{"formula": "triclinic K2Ag2TiS4", "sg": "#1", "xc": "M11", "reflectance at 589 nm [%]": 9.166, "refractive index at 589 nm": 1.868, "extinction coefficient at 589 nm": 0.000, "refractive index at 193 nm": 2.139, "extinction coefficient at 193 nm": 0.122}
{"formula": "orthorhombic Nb4VRu", "sg": "#65", "xc": "r2SCAN meta-GGA", "reflectance at 589 nm [%]": 67.37, "refractive index at 589 nm": 3.058, "extinction coefficient at 589 nm": 4.585, "refractive index at 193 nm": 0.985, "extinction coefficient at 193 nm": 2.869}
{"formula": "monoclinic Hf3TiP5", "sg": "#8", "xc": "r2SCAN meta-GGA", "reflectance at 589 nm [%]": 41.98, "refractive index at 589 nm": 3.163, "extinction coefficient at 589 nm": 2.116, "refractive index at 193 nm": 1.833, "extinction coefficient at 193 nm": 2.169}
{"formula": "rhombohedral NiCdF6", "sg": "#148", "case": "Ag_{Cd} center, substituted fraction x = 1/4", "xc": "r2SCAN meta-GGA", "remark": "doubtful: two programs disagree under PBEsol", "reflectance at 589 nm [%]": 17.42, "refractive index at 589 nm": 2.099}
{"formula": "cubic ordered Li2RhAl0.25Ga0.75", "sg": "#215", "xc": "SCAN+rVV10", "remark": "doubtful: the cell isn't fully relaxed", "reflectance at 589 nm [%]": 68.58, "refractive index at 589 nm": 1.734, "extinction coefficient at 589 nm": 3.820, "refractive index at 193 nm": 1.138, "extinction coefficient at 193 nm": 1.120}
{"formula": "monoclinic Se4TeO", "sg": "#5", "xc": "EV93", "reflectance at 589 nm [%]": 43.78, "extinction coefficient at 589 nm": 1.461, "refractive index at 193 nm": 1.474, "extinction coefficient at 193 nm": 1.178}
{"formula": "MgZrPdIn", "sg": "F-43m", "xc": "r²SCAN+rVV10", "reflectance at 589 nm [%]": 43.04, "refractive index at 589 nm": 2.519, "extinction coefficient at 589 nm": 2.303, "refractive index at 193 nm": 1.409, "extinction coefficient at 193 nm": 2.296}
{"formula": "TiGe2", "sg": "Pnma", "xc": "r2SCAN meta-GGA", "reflectance at 589 nm [%]": 54.39, "refractive index at 589 nm": 4.074, "extinction coefficient at 589 nm": 3.160, "refractive index at 193 nm": 1.293, "extinction coefficient at 193 nm": 2.948}
{"formula": "hexagonal Sc3Pd2PtSn3", "sg": "#174", "xc": "DFT (PBEsol)", "reflectance at 589 nm [%]": 54.58, "refractive index at 589 nm": 3.763, "extinction coefficient at 589 nm": 3.233, "refractive index at 193 nm": 1.353, "extinction coefficient at 193 nm": 2.294}
{"formula": "tetragonal In5CP4", "sg": "#87", "xc": "v2-sregTM", "reflectance at 589 nm [%]": 41.62, "refractive index at 589 nm": 4.186, "extinction coefficient at 589 nm": 1.337, "refractive index at 193 nm": 1.464, "extinction coefficient at 193 nm": 2.248}
{"formula": "monoclinic Zn2YIn3Ge2N8", "sg": "#5", "xc": "HSE06 hybrid DFT", "reflectance at 589 nm [%]": 20.73, "refractive index at 589 nm": 2.671, "extinction coefficient at 589 nm": 0.057, "refractive index at 193 nm": 2.619, "extinction coefficient at 193 nm": 1.282}
{"formula": "tetragonal MgSO4", "sg": "#82", "case": "vanadium replacing sulfur, substituted fraction x = 1/4", "xc": "DFT (PBEsol)", "reflectance at 589 nm [%]": 6.169, "refractive index at 589 nm": 1.639, "extinction coefficient at 589 nm": 0.150, "refractive index at 193 nm": 1.573, "extinction coefficient at 193 nm": 0.080}
{"formula": "SrAsP2", "sg": "Cm", "xc": "r2SCAN meta-GGA", "reflectance at 589 nm [%]": 34.93, "refractive index at 589 nm": 3.771, "extinction coefficient at 589 nm": 0.647, "refractive index at 193 nm": 1.881, "extinction coefficient at 193 nm": 2.330}
{"formula": "tetragonal FeGe2", "sg": "#136", "xc": "DFT-LDA", "reflectance at 589 nm [%]": 45.94, "refractive index at 589 nm": 4.646, "extinction coefficient at 589 nm": 1.581, "refractive index at 193 nm": 1.269, "extinction coefficient at 193 nm": 2.667}
{"formula": "corundum-type V2O3", "xc": "r2SCAN meta-GGA", "reflectance at 589 nm [%]": 12.46, "refractive index at 589 nm": 1.797, "extinction coefficient at 589 nm": 0.623, "refractive index at 193 nm": 2.688, "extinction coefficient at 193 nm": 1.096}
{"formula": "cubic HfTaAl4", "sg": "#216", "case": "Zr_{Hf} center, substituted fraction x = 1/4", "xc": "r2SCAN meta-GGA", "reflectance at 589 nm [%]": 53.71, "refractive index at 589 nm": 3.965, "extinction coefficient at 589 nm": 3.100, "refractive index at 193 nm": 1.391, "extinction coefficient at 193 nm": 2.597}
{"formula": "tetragonal ordered Ag2Te0.5S2.5", "sg": "#87", "xc": "DFT (PBEsol)", "reflectance at 589 nm [%]": 50.89, "refractive index at 589 nm": 3.019, "extinction coefficient at 589 nm": 2.905, "refractive index at 193 nm": 1.343, "extinction coefficient at 193 nm": 1.709}
{"formula": "orthorhombic Sc3Fe2RuSi3", "sg": "#38", "xc": "DFT (PBEsol)", "reflectance at 589 nm [%]": 51.43, "refractive index at 589 nm": 4.011, "extinction coefficient at 589 nm": 2.815, "refractive index at 193 nm": 1.776, "extinction coefficient at 193 nm": 2.110}
{"formula": "CeNi2Ge2", "sg": "I4/mmm", "case": "Co substituting for Ni, 25% Co", "xc": "DFT (PBEsol)", "reflectance at 589 nm [%]": 46.23, "refractive index at 589 nm": 2.459, "extinction coefficient at 589 nm": 2.516, "refractive index at 193 nm": 1.881, "extinction coefficient at 193 nm": 2.357}
{"formula": "cubic Lu3AlN", "sg": "#221", "xc": "MGGAC", "reflectance at 589 nm [%]": 52.29, "refractive index at 589 nm": 3.804, "extinction coefficient at 589 nm": 2.969, "refractive index at 193 nm": 1.263, "extinction coefficient at 193 nm": 1.657}
{"formula": "tetragonal Sr4SnS5", "sg": "#87", "xc": "r2SCAN meta-GGA", "remark": "doubtful", "reflectance at 589 nm [%]": 30.90, "refractive index at 589 nm": 1.712, "extinction coefficient at 589 nm": 1.599}
{"formula": "rutile SnO2", "sg": "P42/mnm", "case": "Ge substituting for O, 12.5% Ge", "xc": "r2SCAN meta-GGA", "reflectance at 589 nm [%]": 19.79, "refractive index at 589 nm": 2.252, "extinction coefficient at 589 nm": 0.809, "refractive index at 193 nm": 2.209, "extinction coefficient at 193 nm": 0.966}
{"formula": "monoclinic CaMg2Tl4Al2", "sg": "#12", "xc": "DFT (PBEsol)", "reflectance at 589 nm [%]": 77.42, "refractive index at 589 nm": 1.899, "extinction coefficient at 589 nm": 5.025, "refractive index at 193 nm": 0.282, "extinction coefficient at 193 nm": 1.704}
{"formula": "rhombohedral Sr4IrS6", "sg": "#167", "xc": "LAK", "reflectance at 589 nm [%]": 18.19, "refractive index at 589 nm": 2.486, "extinction coefficient at 589 nm": 0.058, "refractive index at 193 nm": 2.049, "extinction coefficient at 193 nm": 1.202}